Computed values

harmonic transition-state theory on RPBE//rev-vdW-DF2 run on Al(CH₃)₂Cl* → Al(CH₃)₂* + Cl* step on the Al-terminated γ-TiAl(110) slab (remark: a lower minimum than the products' lies just after the saddle) finished: 300 °C reverse rate constant per site at unit coverages, log10(k/s⁻¹) = 12.4
HSE06 run on Al on Hf's site in a stack of amorphous HfO2 between TaN(001) electrodes with 4.8 more O per nm², 9.7 Å from the electrode's outer plane at interface 1, in the amorphous HfO2, at a site bonded to 7 O, 8.0×10¹³ per cm² (remark: one site in one model) finished: charge state at the electrode Fermi level = -1 e, defect-to-electrode electron transfer (Bader charge analysis) = -0.46, distance from the Al atom to its nearest bonded neighbour, O = 1.8 Å, Q_Bader(Al) = 2.58 e
r2SCAN+rVV10 run on SiHCl₃ on clean Ta-terminated θ-TaN(0001), molecular adsorption, coverage 1.12 nm⁻² (remark: the surface is metastable, as it has a lower form; at best metastable, as a reacted form is lower in r2SCAN+rVV10) finished: q_ads (Bader, net) = -0.20 e, change in work function on adsorption (ΔΦ) = -1.49 eV
PBEsol on rescaled r2SCAN geometries (VASP) run on Al3Sc in Pm-3m, Mo on Sc's site at the coherent twin boundary on (111), a mirror twin, relative to its site in the bulk (remark: not checked against measurements; the reference site may not be converged) finished: E_seg (0.0 Å from the fault midplane, coordinated by 12 Al) = 0.018 eV, E_seg (2.3 Å from the fault midplane, coordinated by 12 Al) = -0.107 eV
PBEsol (partly with r2SCAN force constants) + T-matrix and Boltzmann transport run on bromellite (BeO), Si_Be defect, isotropic average, with 1e20 neutral defects per cm³ (remark: the same calculation in r2SCAN missed its lab check; rough, as a distortion around the defect is nearly unstable) finished: κ_lat(200 K) = 138 W m-1 K-1, κ_lat(400 K) = 109 W m-1 K-1, κ_lat(600 K) = 83.9 W m-1 K-1
PBEsol + Boltzmann transport with a constant mean free path run on tetragonal LaRu₄B₄ in P4₂/n, no. 86, DFT-r2SCAN optimised crystal structure (remark: the same calculation in r2SCAN missed its lab check) finished: initial slope dρ_H/dB of the ordinary Hall resistivity for B ∥ a at 295 K (negative if electron-like) = 6.03 ×10⁻¹⁰ m³/C, initial slope dρ_H/dB of the ordinary Hall resistivity at 295 K for B ∥ c (negative if electron-like) = 1.76 ×10⁻¹⁰ m³/C, ordinary Hall effect (OHE) coefficient averaged over orientations at 295 K (weak field, negative for electrons) = 4.61 ×10⁻¹⁰ m³/C
RPBE//rev-vdW-DF2 run on SiH₂N(CH₃)₂* on mixed Ru/Si-terminated RuSi(110) (CsCl structure) (remark: the same calculation in rev-vdW-DF2 missed its lab check) finished: formation energy referenced to gas-phase CH₄, NH₃, SiH₄ and H₂ = 1.28 eV
RPBE on rescaled rev-vdW-DF2 geometries run on interstitial hydrogen impurity just beneath the (110) face of tungsten, least strongly bound atom of the H adlayer (15.8 nm⁻², 9 per cell), lowest-energy site at a depth of up to 2.15 Å, other adatoms remaining on the surface (remark: the same calculation in rev-vdW-DF2 missed its lab check on pure metals; metastable, as a structure with another adatom moved lies lower) finished: E − E(H on surface) = 1.17 eV
rev-vdW-DF2 on r2SCAN+rVV10 geometries run on one Ag atom on free-standing pristine monolayer 1H-MoS2, at 6% biaxial tension (remark: not checked against measurements) finished: permeation barrier across the sheet, referenced to the landing site = 2.47 eV
transition-state theory on optB88-vdW//r2SCAN+rVV10 run on clean NiSi(010) (Pnma setting, b the shortest axis), HfCl4 adsorbed on a full inhibitor layer of aniline (bound by aniline → C6H6N* + H*; 2.7 per nm²), lateral cell area: 1.13 nm² (remark: not checked against measurements; the slab has a lower form; with estimated vibrations) finished: Arrhenius E_des for intact molecular desorption at 250 °C = 1.12 eV, common logarithm of k_des in s⁻¹ for the molecularly adsorbed species leaving intact at 150 °C = 4.6, common logarithm of k_des in s⁻¹ for the molecularly adsorbed species leaving intact at 250 °C = 7.2, common logarithm of k_des in s⁻¹ for the molecularly adsorbed species leaving intact at 350 °C = 8.9
r2SCAN+rVV10 run on NiCl₂ surface with (101̄4) orientation, reaction Ni(dmae)* + Cl* + Hdmae(g) → Ni(dmae)2* + HCl(g) (dmae = 2-dimethylaminoethoxide) at a top Ni atom (originally bonded to 5 Cl), lateral cell area of 1.44 nm² (remark: not checked against measurements) finished: ΔE_uptake of the ligand = -0.36 eV
HISS + transition-state theory with a kT/h prefactor run on near-interfacial V_O in Si₀.₇₅Ge₀.₂₅(001)/SiO₂/HfO₂ (Si₀.₇₅Ge₀.₂₅ pseudomorphic to Si), 2.6 Å into the amorphous SiO2 from interface 1, the upper (001) face of Si0.75Ge0.25 against SiO2, total charge 0, reaction: among the atoms of Si-Si + H2, a step that breaks H-H and forms Hf-O, Si-H and Si-H (remark: one path at one site in one model; a more direct path may be much lower; the reactants have a lower arrangement; not checked against measurements) finished: lg(k_f/s⁻¹), ZPE-corrected, at 125 °C = -7.5, lg(k_f/s⁻¹), ZPE-corrected, at 400 °C = 1.1